First-principles data

[DFT (r2SCAN)] CaBi₁₅Ti₁₂O₄₈ [P1]: magnetisation = 0.012 T
[DFT (r2SCAN)] hexagonal Y₂Ni₁₇: magnetisation = 0.45 T, spin polarisation at Fermi level = -67 %; vs experimental value: saturation moment per atom 0.242 μB (magnetic measurement)
[DFT (r2SCAN)] Ni3Cu [Cmmm]: magnetisation = 0.51 T, spin polarisation at Fermi level = -68 %
[r2SCAN+rVV10] Na₂NpBr₆ [P4₂/mnm]: magnetisation = 0.12 T
[r2SCAN+rVV10] Ca₂EuP₂ [P-3m1]: magnetisation = 0.60 T, spin polarisation at Fermi level = 100 %
[DFT (r2SCAN)] Mn₃CoAs₄ [P2/m]: magnetisation = 1.04 T, spin polarisation at Fermi level = 33 %
[r2SCAN+U] RbPu3O9 [P-1]: magnetisation = 0.35 T, spin polarisation at Fermi level = 100 %
[DFT (r2SCAN)] La₃In₃Al₂ [Cmcm]: magnetisation = 0.096 T, spin polarisation at Fermi level = 11 %
[DFT (r2SCAN)] K2CuF8 [C2/m]: magnetisation = 0.069 T
[r2SCAN+rVV10] K₃YNp₂S₆ [C2/m]: magnetisation = 0.29 T
[DFT (r2SCAN)] MnNi₄In [F-43m]: magnetisation = 0.87 T, spin polarisation at Fermi level = -28 %
[r2SCAN+U] RbLiPuBr₅ [C2/c]: magnetisation = 0.20 T
[r2SCAN+rVV10] C₂₀H₄₀CuN₆O₈ [P-1]: magnetisation = 0.019 T
[r2SCAN+U] KBaUCl₆ [P-31c]: magnetisation = 0.11 T
[r2SCAN+U] Sr₃YMn₂O₈ [Amm2]: magnetisation = 0.45 T, spin polarisation at Fermi level = 100 %
[r2SCAN+rVV10] K2MnSb2Se6 [C2/m]: magnetisation = 0.13 T, spin polarisation at Fermi level = 34 %